1. thermal ALD of Rh on Rh(211) from Rh(cod)Cp, then O2, doses: 10 Pa for 2 s then 100 Pa for 10 s, with 5 s purges, cod: 1,5-cyclooctadiene: a mean-field microkinetic model on RPBE//rev-vdW-DF2 (worse than guessing on published processes) (remark: this model missed its lab check; depends on steps whose barriers are unknown; every site acts as a step edge in the model; the precursor already loosens a ligand as it lands; the model has no sink for the precursor's carbon, so any that stays limits growth; crowding rests on a rough rule; saturation is unsure, as dense layers rebuild the surface; no growth of Rh; that may be false, as this functional puts deposition too far uphill; the cycles swing, perhaps falsely, and their mean is taken) net areal density of Rh atoms added per cycle at 300 °C 0.00 atoms/nm²
2. bare Ni(111), ordered monolayer of the alkyne C10H18 (R-C≡CH → RCC* + ½ H2, R = octyl), 4.81 molecules per nm², 1 per cell: r²SCAN+rVV10 on rev-vdW-DF2 geometries (remark: this kind of calculation missed its lab check; such changes were mostly too negative) work-function modification Δϕ due to the coating -1.27 eV
3. reaction SiHCl3* → SiCl3* + H* on Si-terminated MnP-type RhSi(011) (axes b < a < c) precovered with 3.8 CH2CHCH2 per nm², A = 1.58 nm²: optB88-vdW//rev-vdW-DF2 (remark: the same calculation in rev-vdW-DF2 missed its lab check on clean surfaces' barriers; the layer has a lower arrangement that the search missed; the layer rearranges into a higher form than its reference, and a lower one may exist; it binds differently on the clean surface; further bonds break past the saddle) TS energy shift, covered minus clean surface, gas-referenced 0.19 eV
4. hydroxylated monoclinic HfO2(-111), with 2.3 terminal OH and 2.3 bridging OH per nm², band of the bend of OH bonded to two Hf (the lower in wavenumber of 2 such; one mode per cell) at the reacting site before the step O-H* + Ru(EtCp)(dmpd) → O-Ru(EtCp)* + Hdmpd (dmpd = 2,4-dimethylpentadienyl), 1.3 nm² cell: rev-vdW-DF2 (remark: such values missed their lab check in r2SCAN+rVV10) harmonic frequency 947 1/cm